Simulation summary

[r²SCAN] Ru2NbAl [Fm-3m]: CIELAB lightness = 79, CIE 1976 a* coordinate = -1, b* coordinate in CIELAB colour space = -3, colour coordinate C* (CIELAB) = 3
[r²SCAN] Hf3Al3C [Fd-3m]: CIELAB lightness = 74, CIE 1976 a* coordinate = -1, b* coordinate in CIELAB colour space = -3, colour coordinate C* (CIELAB) = 3
[r²SCAN] Ag7Al3 [Pmm2]: CIELAB lightness = 91, CIE 1976 a* coordinate = 1, b* coordinate in CIELAB colour space = -1, colour coordinate C* (CIELAB) = 1
[r²SCAN] ScTi4Rh5 [P4/mmm]: CIELAB lightness = 72, CIE 1976 a* coordinate = 4, b* coordinate in CIELAB colour space = -3, colour coordinate C* (CIELAB) = 5
[r²SCAN] La2Ir5Ga2 [R-3m]: CIELAB lightness = 82, CIE 1976 a* coordinate = 0.00, b* coordinate in CIELAB colour space = 4, colour coordinate C* (CIELAB) = 4
[r²SCAN] LaYRh4Si4 [P4/mmm]: CIELAB lightness = 75, CIE 1976 a* coordinate = 1, b* coordinate in CIELAB colour space = 8, colour coordinate C* (CIELAB) = 8
[r²SCAN] Sc4Pd2ZnGa [R-3m]: CIELAB lightness = 65, CIE 1976 a* coordinate = 4, b* coordinate in CIELAB colour space = 0.00, colour coordinate C* (CIELAB) = 4
[r²SCAN] ZrCuSi2 [P4/nmm]: CIELAB lightness = 77, CIE 1976 a* coordinate = 0.00, b* coordinate in CIELAB colour space = 2, colour coordinate C* (CIELAB) = 2
[r²SCAN] Sc3Ir2In3 [P-62m]: CIELAB lightness = 80, CIE 1976 a* coordinate = -1, b* coordinate in CIELAB colour space = 7, colour coordinate C* (CIELAB) = 7
[r²SCAN] U2CoC2H [Immm]: CIELAB lightness = 72, CIE 1976 a* coordinate = 2, b* coordinate in CIELAB colour space = -1, colour coordinate C* (CIELAB) = 3
[r²SCAN] BaCu2Al [P6_3/mmc]: CIELAB lightness = 83, CIE 1976 a* coordinate = -4, b* coordinate in CIELAB colour space = 23, colour coordinate C* (CIELAB) = 23
[r²SCAN] CuGaSn [R-3m]: CIELAB lightness = 92, CIE 1976 a* coordinate = 0.00, b* coordinate in CIELAB colour space = 0.00, colour coordinate C* (CIELAB) = 0.00